DFT results

HfAl5 (Cmmm), +2% uniaxial strain along [001], other dimensions held by GGA-PBEsol => density of states within about 0.2 eV of the Fermi level 0.542 states/eV per atom, energy relative to the unstrained cell 2.842 meV/atom, uniaxial stress, positive in tension 2.687 GPa
ScTiN (P6̄m2) by HSE06 => density of states within about 0.2 eV of the Fermi level 0.242 states/eV per atom, shear modulus (Hill average) 96.20 GPa, Young's modulus (Hill average) 234.8 GPa, elastic constant C11 331.5 GPa, elastic constant C12 83.90 GPa, elastic constant C13 38.17 GPa
Y₄In₃GaSe₂ (Pm), uniaxially strained by +0.8% along [010] by LDA => density of states within about 0.2 eV of the Fermi level 0.239 states/eV per atom
TiHfSb (I4mm), at the lattice parameters of TiNbSb by r²SCAN => density of states within about 0.2 eV of the Fermi level 0.923 states/eV per atom, mean Fermi velocity 2.514 10⁵ m/s, Drude plasma energy (mean over directions) 3.223 eV, Drude plasma energy (in the basal plane) 2.802 eV, Drude plasma energy (along c) 3.932 eV, resistivity times mean free path, ρλ (mean over directions) 13.60 10⁻¹⁶ Ω m²
CoAu (P4/nmm) by WC => density of states within about 0.2 eV of the Fermi level 0.803 states/eV per atom, mean Fermi velocity 3.394 10⁵ m/s, spin polarisation near the Fermi level -62.49 %, largest spin moment on one atom 1.692 μB
TiTaAl₂ (P2/m) by GGA-PBEsol => density of states within about 0.2 eV of the Fermi level 0.887 states/eV per atom, mean Fermi velocity 2.927 10⁵ m/s
CaIrGaMg (R3m) by r²SCAN => density of states within about 0.2 eV of the Fermi level 0.601 states/eV per atom, mean Fermi velocity 4.421 10⁵ m/s, Drude plasma energy (mean over directions) 4.462 eV, Drude plasma energy (in the basal plane) 5.178 eV, Drude plasma energy (along c) 2.468 eV, resistivity times mean free path, ρλ (mean over directions) 14.44 10⁻¹⁶ Ω m²
manganese aluminum (P4/mmm) by WC => density of states within about 0.2 eV of the Fermi level 0.985 states/eV per atom, mean Fermi velocity 2.749 10⁵ m/s, spin polarisation near the Fermi level -82.34 %, largest spin moment on one atom 1.800 μB; vs experimental value: MnAl (τ, P4/mmm): ordered moment = 1.94 μB (for Mn)
Re₃Si₄ (I4/mmm), at the lattice parameters of Mn₃Si₄ by r²SCAN => density of states within about 0.2 eV of the Fermi level 0.268 states/eV per atom
TaAg (P4/mmm) by HSE06 => density of states within about 0.2 eV of the Fermi level 0.634 states/eV per atom, mean Fermi velocity 6.925 10⁵ m/s
Heusler ZrNi₂Ga by r²SCAN => density of states within about 0.2 eV of the Fermi level 0.762 states/eV per atom, mean Fermi velocity 3.331 10⁵ m/s, Drude plasma energy (mean over directions) 4.227 eV, resistivity times mean free path, ρλ (mean over directions) 10.04 10⁻¹⁶ Ω m²
HfZrCu (P4/nmm) by r²SCAN => density of states within about 0.2 eV of the Fermi level 0.519 states/eV per atom, Drude plasma energy (mean over directions) 3.529 eV, Drude plasma energy (in the basal plane) 3.801 eV, Drude plasma energy (along c) 2.909 eV, resistivity times mean free path, ρλ (mean over directions) 18.12 10⁻¹⁶ Ω m², resistivity times mean free path, ρλ (in the basal plane) 15.14 10⁻¹⁶ Ω m²
Ta₄WMo (P4/mmm) by SCAN => density of states within about 0.2 eV of the Fermi level 0.955 states/eV per atom
Sc₂NbZn (P4/mmm), (100) in-plane biaxial strain of -2.4% by r²SCAN => density of states within about 0.2 eV of the Fermi level 0.801 states/eV per atom, mean Fermi velocity 3.360 10⁵ m/s, energy relative to the unstrained cell 12.86 meV/atom, mean in-plane stress, positive in tension -4.374 GPa
Co₅Al₄Ge (P4/mmm), uniaxially strained by -0.5% along [001] by LDA => density of states within about 0.2 eV of the Fermi level 0.702 states/eV per atom, spin polarisation near the Fermi level 7.22 %, largest spin moment on one atom 0.319 μB
bcc calcium by r²SCAN => density of states within about 0.2 eV of the Fermi level 1.467 states/eV per atom, mean Fermi velocity 4.166 10⁵ m/s, energy relative to the fcc structure 12.76 meV/atom
SnGe (I2₁2₁2₁) by r²SCAN => density of states within about 0.2 eV of the Fermi level 0.041 states/eV per atom
TaHfS₃Se (P3m1) by r2SCAN+rVV10 => density of states within about 0.2 eV of the Fermi level 0.394 states/eV per atom
SrHg₂In₂ (I4/mmm), at the lattice parameters of SrHg₂Al₂ by HSE06 => density of states within about 0.2 eV of the Fermi level 0.259 states/eV per atom
TaCu₃ (P6₃/mmc) by LDA => density of states within about 0.2 eV of the Fermi level 0.795 states/eV per atom
Ir2ZnGa (P4/mmm) by LDA (VWN) => density of states within about 0.2 eV of the Fermi level 0.220 states/eV per atom
half-Heusler MgPtSb (F4̄3m), (110) in-plane biaxial strain of -0.5% by GGA-PBEsol => density of states within about 0.2 eV of the Fermi level 0.410 states/eV per atom, mean Fermi velocity 8.033 10⁵ m/s, energy relative to the unstrained cell 0.484 meV/atom, mean in-plane stress, positive in tension -0.787 GPa
Hf₄PtCu (P4/mmm) by r²SCAN => density of states within about 0.2 eV of the Fermi level 0.583 states/eV per atom, Drude plasma energy (mean over directions) 3.642 eV, Drude plasma energy (in the basal plane) 4.098 eV, Drude plasma energy (along c) 2.489 eV, resistivity times mean free path, ρλ (mean over directions) 16.98 10⁻¹⁶ Ω m², resistivity times mean free path, ρλ (in the basal plane) 13.24 10⁻¹⁶ Ω m²
La2TiNbGe2 (P-4m2), -1% biaxial strain in the (001) plane by HISS => density of states within about 0.2 eV of the Fermi level 0.512 states/eV per atom, energy relative to the unstrained cell 2.624 meV/atom, mean in-plane stress, positive in tension -1.775 GPa
PdAgNiSn2 (P3m1) by WC => density of states within about 0.2 eV of the Fermi level 0.349 states/eV per atom
P₂O₂Te (I4/mmm) by LDA (VWN) => density of states within about 0.2 eV of the Fermi level 0.265 states/eV per atom
TaNi₅ (F4̄3m), uniaxially strained by +2.4% along [111] by WC => density of states within about 0.2 eV of the Fermi level 0.752 states/eV per atom
Ni₃Zn₃Si (R3̄m), at the lattice parameters of Ni₃Zn₃Ga by WC (remark: doubtful) => density of states within about 0.2 eV of the Fermi level 0.504 states/eV per atom
CaCd₅P₄ (P3̄m1) by LDA => density of states within about 0.2 eV of the Fermi level 0.108 states/eV per atom
YCo (Cmcm), at the lattice parameters of YGe by r2SCAN+rVV10 => density of states within about 0.2 eV of the Fermi level 0.969 states/eV per atom, mean Fermi velocity 2.693 10⁵ m/s, spin polarisation near the Fermi level -37.54 %, largest spin moment on one atom 1.446 μB
Sc₃AlSi₂ (Immm), under +1.12% shear between [100] and [010] by r²SCAN => density of states within about 0.2 eV of the Fermi level 0.548 states/eV per atom, energy relative to the unstrained cell 0.769 meV/atom, shear stress 1.172 GPa
K₂NaZnF₆ (Fm3̄m) by rMS-RPBEl (remark: doubtful: the average over energy may be far from the value at the Fermi level itself, and can even change the other way) => density of states within about 0.2 eV of the Fermi level 0.884 states/eV per atom